Simulation summary

With r2SCAN, we obtain for Pb4SSe2Te (space group P2/m) a computed largest energy gap near the Fermi level of 0.478 eV and a computed HOMO-LUMO energy gap ΔEHL of 0.478 eV. With r2SCAN, we obtain for the point defect Fe_Mn in MnCo2 (space group Fd-3m) (1/8 substitution) (remark: doubtful: it includes the strain energy of another functional's geometry) an energy of substitution of 0.51 eV. With r2SCAN, we obtain for Ta2V2GeSi (space group P4mm) a DOS within ~0.4 eV of EF of 0.521 states/eV per atom. With LDA, we obtain for InAlS3 (space group C2/m) an average volume per atom of 22.0 Å³/atom. With PBEsol, we obtain for Sn substituting for Al in Sm3AlC (space group Pm-3m) (1 in 8) a lattice parameter a of 4.942 Å, an average of the 12 shortest interatomic distances from the doping site of 3.497 Å and a ΔV/V (per-atom volumes) of 0.178 %. Calculations on Mn3Al3Si2Ge (space group Fmm2) with PBEsol (remark: doubtful) yield an average electron effective mass of 0.99 m_e. Calculations on the neutral point defect V_Tl (site 2 of 2) in ScTl2InBr6 (space group R3) (30-atom simulation cell) with PBEsol (remark: doubtful: the moment doesn't fit the electron count, so bands are partly filled on this k-mesh) yield a total magnetization of the cell of 0.778 μB and a maximum local spin moment of 0.242 μB. With r2SCAN, we obtain for the point defect Si_Ti in CsCl-type TiRu (1/16 substitution) a DOS within ~0.4 eV of EF of 0.221 states/eV per atom. With r²SCAN+SOC, we obtain for Ge substituting for C (next to 6 Hf) in Hf2Nb2WC5 (space group R3m) (1 in 20) a DOS within ~0.4 eV of EF of 0.276 states/eV per atom. Calculations on the (111) surface of CaTl3 (space group Pm-3m) (22.0 Å film) with r2SCAN yield a computed electronic band gap of 0.00 eV. When bulk CaTl3 (Pm-3m) is measured, the band gap is 0 eV (a metal, no gap). With PBEsol, we obtain for the FeCo4Al5(110) surface (space group P4/mmm) (film thickness 4.0 Å) a surface energy of 2.43 J/m^2. With HSE06, we obtain for the CsMnInCl6(11-20) surface (space group P312) (film thickness 13.1 Å) a valence band maximum below the vacuum level of 7.58 eV. With r2SCAN, we obtain for Ra2IBr7 (space group P1) a computed electronic band gap of 1.92 eV. Calculations on a neutral Cu vacancy (site 2 of 3) in Pt6AuCu5 (space group Immm) (36-atom cell) with HSE06 yield a DOS within ~0.4 eV of EF of 0.546 states/eV per atom. With HISS, we obtain for a (100)-oriented film of SrCu2As2 (≈11-Å-thick layer with the outermost Cu substituted by Ag, indices in the ordered crystal's lattice basis) a work function of 4.13 eV. Calculations on the neutral point defect W_Mo in WMo3 (space group Pm-3n) (32-atom simulation cell) with HISS yield a DOS within ~0.4 eV of EF of 0.341 states/eV per atom. With HSE03, we obtain for the (311) surface of fcc Ir (space group Fm-3m) (10.4 Å film) a computed electronic band gap of 0.00 eV. As measured, bulk Ir (fcc, Fm-3m) has a band gap of 0 eV (a metal, no gap). With HSE06, we obtain for the Pd2TeSe6(11-20) surface (space group P-31m) (film thickness 10.1 Å) a valence band maximum below the vacuum level of 5.39 eV. With r2SCAN, we obtain for the point defect Ba_La in LaP5 (lanthanum pentaphosphide) (space group P21/m) (16.7% Ba substitution) a computed HOMO-LUMO energy gap ΔEHL of 0.000 eV. Calculations on the neutral point defect Ca_Ba in BaCa3Pd (space group Pm-3m) (35-atom supercell, elemental reference states) with PBEsol yield a defect formation energy of -0.01 eV. Calculations on the neutral point defect Pb_Sc in ScRuPb2O6 (space group P21/c) (40-atom simulation cell) with HSEsol (remark: not the ground state) yield a total magnetization of the cell of 11 μB and a maximum local spin moment of 1.656 μB. Calculations on Rb2PdO2 (space group Immm) with r2SCAN yield a formation energy per atom of -1.12 eV atom⁻¹. With PBEsol+DMFT, we obtain for škáchaite (CaCoC2O6) a largest long-lived d-shell local moment in the paramagnetic state of 2.878 μB and a maximum equal-time d-shell moment of 2.899 μB. With r²SCAN+D3(BJ), we obtain for the TaW6(10-10) surface (space group R-3) (film thickness 3.4 Å) a work function of 4.64 eV. Calculations on the MgHg4STe4(100) surface (space group I-4m2) (film thickness 6.8 Å) with N12-SX yield a valence band maximum below the vacuum level of 5.23 eV. Calculations on Mo substituting for Ru (next to 4 Al and 4 Ti) in Ti2Ru3IrAl2 (space group P4/mmm) (1 in 12) with LDA yield a DOS within ~0.4 eV of EF of 0.489 states/eV per atom. Calculations on a (110)-oriented film of TiAuZn2 (~9 Å thick, outermost Zn replaced by Cd) with r2SCAN yield a computed electronic band gap of 0.00 eV. Calculations on Ag6InAl (space group R-3) with PBEsol yield a DOS within ~0.4 eV of EF of 0.264 states/eV per atom. With rVV10, we obtain for the neutral point defect Ag_Al in Ag5Al (space group P4/mmm) (24-atom simulation cell) a DOS within ~0.4 eV of EF of 0.299 states/eV per atom. With r2SCAN, we obtain for a (10-11) slab of Fe2O3 (ferric oxide) (space group R-3c) (film thickness 5.8 Å) a magnetization M of 1.33 Bohr magnetons per atom. With r²SCAN+rVV10, we obtain for the Ni5Si2(010) surface (space group Cccm) (film thickness 11.0 Å) a computed electronic band gap of 0.00 eV. Calculations on the (001) surface of CrIrCo2 (space group Cmcm) (6.0 Å film) with PET-OMat-S (machine-learned potential) yield a surface energy of 2.47 J/m^2.